Computed values

With DFT-PBEsol, we obtain for CoAu3 [Pm-3m] (remark: not the ground state; doubtful) a net magnetization of 0.42 μB per atom.

With DFT (r2SCAN), we obtain for Fr2CuF5 [P4/mmm] a net magnetization of 0.23 μB per atom.

With r2SCAN+rVV10, we obtain for W2MoVTe8 [P3m1] (+0.75% biaxial strain parallel to (0001)) a net magnetization of 0.08 μB per atom.

Calculations on CoPd7 [Fm-3m] with PBEsol+SOC (remark: doubtful) yield a net magnetization of 0.49 μB per atom.

Calculations on La2NiFeSi4 [Amm2] with DFT-PBEsol yield a net magnetization of 0.12 μB per atom.

With PBEsol+U, we obtain for Cs2CuMnI5Cl [Fmm2] (spins up-up-down) a net magnetization of 0.13 μB per atom.

With hybrid DFT (HSE06), we obtain for gadolinium orthogallate (GdGaO3) [Pm-3m] a net magnetization of 1.40 μB per atom.

When CrBiO3 (C2/c) is measured, the saturation moment per atom is 0.01 μB (in a saturating field, approximate weak net moment of antiferromagnet, below 120 K). Calculations on CrBiO3 [Pm-3m] with TASK (remark: not the ground state) yield a net magnetization of 0.60 μB per atom.

With mBEEF, we obtain for BaMn2NP [Cmcm] (at 5 gigapascals) (remark: not the ground state; doubtful: the result may owe much to the strain of another method's geometry) a net magnetization of 0.87 μB per atom.

With DFT-PBEsol, we obtain for TiOsFeAl [F-43m] (+1.2% biaxial strain parallel to (001)) a net magnetization of 0.21 μB per atom.

With hybrid DFT (HSE06), we obtain for MnBPb [P2_1/m] (moments alternating up-down-up-down) a net magnetization of 0.00 μB per atom.

Calculations on Gd2SbO2 [I4/mmm] with PBEsol+SOC yield a net magnetization of 2.77 μB per atom.

With hybrid DFT (HSE06), we obtain for MnC18N5H16O4 [P-1] a net magnetization of 0.09 μB per atom.

With optPBE-vdW, we obtain for Zr2VS4Se2 [P3m1] (at 6 gigapascals) a net magnetization of 0.08 μB per atom.

With r2SCAN-L, we obtain for Mn2Co4SiGe [P4/mmm] a net magnetization of 1.25 μB per atom.

With HSE12s, we obtain for EuCd [Pnma] (remark: doubtful: it relaxed to a cell whose proportions differ from the given one's by over 8%) a net magnetization of 3.76 μB per atom.